Compound; Space group; Method; Result
Ti5In; Amm2, #38; PBEsol; computed band gap 0.00 eV
Y4Sb3Bi; I4/mmm, #139; r²SCAN; volume 30.4 Å³/atom